Simulation summary

| Formula | System | Method | Remark | Result |
|---|---|---|---|---|
| silicon | Si_i, spin magnetic moments of 1 and 0 μB in charge states +1 and 0, respectively, metastable in charge state 0 | r²SCAN + one-dimensional multiphonon theory with HSE06 coupling | one charge is never the lowest (negative U); one vibration describes it poorly; from an extrapolated curve; near or past the s-wave limit, so it only shows fast capture; such values missed their lab check badly, and real capture can be far faster | direct nonradiative multiphonon electron capture cross section at T = 300 K, initial charge state +1 1.5e-13 cm² |
| m-hafnium oxide | Ti_Hf–N_i complex, total spin moment of 1 μB in the 0 charge state and 0 μB in the -1 charge state | r²SCAN + one-dimensional multiphonon theory with HSE06 coupling | one charge is never the lowest (negative U); depends on where the coupling is taken; such values missed their lab check badly, and real capture can be far faster | direct nonradiative multiphonon electron capture cross section at T = 300 K, initial charge state 0 9.3e-20 cm² |